Simulation summary

monoclinic Po$_{3}$Se$_{4}$ (C2/c, No. 15) was studied in r²SCAN+rVV10, where its crystallographic density D$_{x}$ equals 7.73 g/cm³ and its density of states at the Fermi level equals 0.40 per eV per atom.
Within r²SCAN, hexagonal manganese selenide (MnSe) (P6$_{3}$/mmc, No. 194) is found to have a maximum atomic magnetic moment μ$_{max}$ of 4.35 Bohr magnetons, a magnetization of 0.00 T and an energy by which FM order is favored over the best competing order of -129 meV per magnetic atom.
tetragonal Ti-Os-Zn compound Ti$_{6}$Os$_{5}$Zn (P4/mmm, No. 123) was studied in PBEsol, where its incompressibility equals 233 GPa.
Within r²SCAN+U, rhombohedral titanium niobium oxide (TiNbO$_{2}$) (R$\bar{3}$m, No. 166) is found to have an average volume per atom of 11.9 Å³ per atom.
NbO2Br (Pnma) was studied in r²SCAN+rVV10, where its crystallographic density D$_{x}$ equals 4.91 g/cm³, its energy above the lowest-energy combination of other phases equals -11 meV atom⁻¹ and its atomisation energy per atom equals 5.86 eV atom⁻¹.
monoclinic sodium manganese aluminum fluoride (Na$_{5}$Mn$_{2}$AlF$_{12}$) (P2$_{1}$/c, No. 14) was studied in r²SCAN+U, where its calculated bandgap equals 4.34 eV.
Within r²SCAN+rVV10, the orthorhombic BiSbS$_{3}$ (100) surface (Pnma, No. 62) is found to have an ionisation energy of 5.81 eV.
Within r²SCAN, tetragonal calcium yttrium copper oxide (Ca$_{3}$YCu$_{4}$O$_{8}$) (I4/mmm, No. 139) is found to have a shear modulus of 68 GPa and a Young's modulus of elasticity of 176 GPa.
Sc4TiO8 (Amm2) was studied in r²SCAN, of the electrons alone, at long wavelengths, where its optical birefringence equals 0.010 and its optical refractive index equals 2.046.
orthorhombic Sb$_{4}$B$_{2}$O$_{9}$ (P2$_{1}$2$_{1}$2, No. 18) was studied in HSE06, where its magnetic moment per atom equals 0.00 μB/atom.
HgNiO3 (P63/m) (no spin) was studied in r²SCAN+U, where its formation energy per atom equals -0.55 eV atom⁻¹.
Within r²SCAN+rVV10 with the gap of HSE06, with independent particles, Y2Bi12O14(TeO3)4Te2S (Fmm2) is found to have a thin-film extinction coefficient (k) at λ = 248 nm of 1.66 and a n$_{film}$(248 nm) of 2.73.
monoclinic thallium indium tin telluride (Tl$_{2}$In$_{10}$Sn$_{3}$Te$_{19}$) (C2, No. 5) was studied in r²SCAN+rVV10, where its crystallographic density D$_{x}$ equals 5.89 g/cm³, its energy above the lowest-energy combination of other phases equals 25 meV atom⁻¹ and its atomisation energy per atom equals 3.01 eV atom⁻¹.
Hg3ZnAu8O16 (C2) was studied in r²SCAN+rVV10, where its magnetic moment per atom equals 0.00 μB/atom.
the tetragonal RbBa$_{2}$TiO$_{4}$F (112) surface (I4/mcm, No. 140) was studied in r²SCAN, where its surface energy equals 0.64 J/m2.
Within AMSET without the carriers' screening of phonons (r²SCAN's bands fitted to HSE06's, with spin-orbit coupling), rock salt ScN is found to have an AMSET electron drift mobility at T = 900 K of 47 cm²/(V s), an n-type PF_max at 900 K calculated with AMSET of 24.6 μW/(cm K²), an n-type Seebeck coefficient S (10¹⁹ cm⁻³, 900 K, AMSET) of -361 μV K⁻¹, a peak n-type ZT at 900 K with an assumed lattice thermal conductivity of 1.05, an electron mobility μ$_{e}$ at 900 K along the second-highest-mobility axis (AMSET) of 47 cm²/(V s) and a polar optical phonon scattering rate of electrons in the pure crystal at 900 K of 130.8 per ps.
tetragonal TiOF (P4/mmm, No. 123) was studied in r²SCAN, where its average volume per atom equals 10.7 Å³ per atom.
SnBrF (P21/c) was studied in r²SCAN, where its average volume per atom equals 25.9 Å³ per atom.
Within r²SCAN, a (112)-oriented surface of monoclinic indium oxide (In$_{14}$O$_{15}$) (Cm, No. 8) is found to have a surface energy of 0.66 J/m2.
Measurements on ZnSe (F-43m) find a shear modulus of 29.1 GPa and a Young's modulus of 70.3 GPa. zinc selenide (ZnSe) was studied in r²SCAN, where its shear modulus equals 30 GPa and its Young's modulus of elasticity equals 78 GPa.
Within PBEsol, the monoclinic Ca-Sm-Rh compound Ca$_{5}$Sm$_{2}$Rh (201) surface (C2/m, No. 12) is found to have a surface energy of 0.54 J/m2.
Within Meep, on r²SCAN with the gap of HSE06, cubic strontium titanium tin oxide (SrTi$_{2}$SnO$_{6}$) (Fm$\bar{3}$m, No. 225) is found to have an extinction ratio of the wire grid at 248 nm of 42.8 dB and a transmittance of the wire-grid polariser at a wavelength of 248 nm of 34 %.
Within HSE06, cubic calcium tin sulfide (Ca$_{6}$SnS$_{8}$) (Fm$\bar{3}$m, No. 225) (remark: with a line 92% as strong at 210 cm⁻¹) is found to have a wavenumber of the most intense infrared band calculated with HSE06 of 241 cm⁻¹.
Within r²SCAN, the cubic BaSrGaNbO$_{6}$ (110) surface (F$\bar{4}$3m, No. 216) is found to have a surface energy of 1.21 J/m2.